Simulation summary

With r2SCAN on r2SCAN+rVV10 geometries, we obtain for the adsorbed product of the step O-H* + HfCp(NMe2)3 → O-Hf(C5H5)(NMe2)2* + HNMe2 on hydroxylated m-HfO2(-111) with terminal and bridging OH coverages of 2.3 and 2.3 nm⁻² (surface concentration Γ = 0.76 nm⁻²) (remark: the product may have lower forms) an E_vac(with adsorbate) − E_vac(without adsorbate) of -0.51 eV.
Calculations on reacted HCOOH (turned into CH3O2 (with H from the slab, on Si)) on H–Si(100)(2×1) with one Si–H bond per dimer atom (surface concentration Γ = 0.85 nm⁻²) with r2SCAN on r2SCAN+rVV10 geometries (remark: other products may be lower) yield an E_vac(with adsorbate) − E_vac(without adsorbate) of -0.21 eV.
Calculations on intact adsorbed tBuCOOH on amorphous SiO2 with 4.1 OH per nm² (coverage 0.69 per nm²) with r2SCAN on r2SCAN+rVV10 geometries (remark: one small patch, and a learned potential made the glass; the surface is metastable, as it has a lower form) yield an E_vac(with adsorbate) − E_vac(without adsorbate) of 0.09 eV.
Calculations on intact adsorbed AlF3 on hydroxylated α-Al2O3 (0001) facet with bridge-bonded OH at a surface concentration of 15.3/nm² (surface concentration Γ = 0.73 nm⁻²) with r2SCAN on r2SCAN+rVV10 geometries yield an E_vac(with adsorbate) − E_vac(without adsorbate) of 0.97 eV.
Calculations on reacted atomic S (turned into H2NS (with NH2 from the slab, on Si)) on Si3N4(0001) (β phase, NH2: 6.0 nm⁻², NH: 6.0 nm⁻²) (surface concentration Γ = 0.67 nm⁻²) with r2SCAN on r2SCAN+rVV10 geometries (remark: other products may be lower) yield an E_vac(with adsorbate) − E_vac(without adsorbate) of -0.01 eV.